Q: What does r2SCAN ΔSCF on r2SCAN+rVV10 geometries give for a surface Ta atom (bonded to 10 Ta, and to Cl of the adsorbate; level with the adsorbate-free surface's top heavy atom; one of 4 alike) beside reacted SiH2Cl2 (split into SiH (on Ta), H (on Ta) and 2 × Cl (on Ta)) on bare Ta(110) (coverage 0.81 per nm²) (remark: its lab check passed, but had no case like this; other products may be lower)?
A: The Ta 4f7/2 BE (vs. EF, one-point calibration to experiment) is 22.03 eV, the ΔBE(Ta 4f7/2) vs. the substrate peak is 0.47 eV, the Ta 4f7/2 CLS in the initial-state approximation, relative to the substrate peak is 0.57 eV and the relaxation contribution to the Ta 4f7/2 chemical shift with respect to the substrate peak is -0.10 eV.

Q: What does r2SCAN ΔSCF on r2SCAN+rVV10 geometries give for a surface Ta atom (bonded to 5 N, and to C of the adsorbate; 2.6 Å below the adsorbate-free surface's top heavy atom) beside reacted CF (split into C (on N and Ta) and F (on Ta)) on clean, distorted cubic TaN(100) surface (coverage = 0.65/nm2) (remark: its lab check passed, but had no case like this; the thin slab distorts; the surface is metastable, as it has a lower form; the slab is probably too thin, so it may be 0.4 eV off; its calibration, in a metal, may not carry over; other products may be lower)?
A: The Ta 4f7/2 BE (vs. EF, one-point calibration to experiment) is 23.43 eV.